AsIn$_{3}$P$_{2}$ in Imm2, #44 / DFT (PBE) / ΔE$_{f}$ -0.25 eV atom⁻¹